First-principles data

Boltzmann equation in r2SCAN+rVV10 run on ordered CdSn0.5Ge0.5P2 (I-4), temperature: 300, grain: 1 finished: mean lattice thermal conductivity at 300 K by the Boltzmann equation in r2SCAN = 13.34 W/(m K), lattice thermal conductivity in its worst direction at 300 K by the Boltzmann equation in r2SCAN = 12.45 W/(m K), ratio of the best direction's lattice thermal conductivity to the worst's at 300 K by the Boltzmann equation in r2SCAN = 1.11, mean width of the phonons, as a share of their frequency, at 300 K by the Boltzmann equation in r2SCAN = 0.56 %, share of the lattice thermal conductivity that is tunnelling between modes at 300 K by the Boltzmann equation in r2SCAN = 0.40 %, mean lattice thermal conductivity in grains of 1 nm at 300 K by the Boltzmann equation in r2SCAN = 0.393 W/(m K)
HSE06 run on Y6RuSe5 (C2/m) finished: largest atomic moment = 0.17 μB, magnetisation = 0.08 T
HSE06 run on As3 Sr2 Zn2 (C2/m) finished: complexity factor of the holes in HSE06 = 4.5, hole mass in HSE06, in the lightest direction = 0.19 mₑ, hole mass in HSE06, in the heaviest direction = 5.39 mₑ, least vertical distance from the holes' band to the next, near its edge, in HSE06 = 0.41 eV, assured complexity factor of the holes in HSE06 = 4.5, assured density-of-states mass of the holes in HSE06 = 1.16 mₑ
r²SCAN run on Ba1 Mo3 O10 (1 0 0) (P2_1/c) finished: ionization potential = 7.64 eV